First-principles data

With DFT (PBEsol), we obtain for La6HgInC2 (P4/mmm, no. 123) a heat of formation of -0.28 eV/atom. With DFT (r2SCAN), we obtain for Rh2AgCu3 (Pm, no. 6) (remark: doubtful: it includes the strain energy of another functional's geometry) a heat of formation of 0.10 eV/atom. With r2SCAN+rVV10, we obtain for PbTi2SnO6 (P4/mmm, no. 123) (remark: doubtful: it includes the strain energy of another functional's geometry) a heat of formation of -2.51 eV/atom. With MACE-MPA-0 (machine-learned potential), we obtain for ordered RbO3I0.5Br0.5 (Cm, no. 8) a heat of formation of -1.00 eV/atom. With MACE-MPA-0 (machine-learned potential), we obtain for Hg6S2Se3Te (P3m1, no. 156) a heat of formation of -0.17 eV/atom. Experiment gives KO3Cl (P21/m) a formation enthalpy of -397.73 kJ/mol (298.15 K). With DFT (PBEsol), we obtain for KO3Cl (Pnma, no. 62) a heat of formation of -0.85 eV/atom. Calculations on Fe2MnNi (P4/mmm) with MACE-MPA-0 (machine-learned potential) yield a heat of formation of 0.00 eV/atom. Calculations on Li4SrCS (P-6m2, no. 187) with LAK (remark: doubtful: it includes the strain energy of another functional's geometry) yield a heat of formation of -0.21 eV/atom.